First-principles data

compound; symmetry; functional; remark; energy of formation [eV/atom]
Ag₂TiHf; P4mm; TPSS; -; -0.1
AlAgCsF₆; C2; SevenNet-l3i5 (machine-learned potential); doubtful; -2.7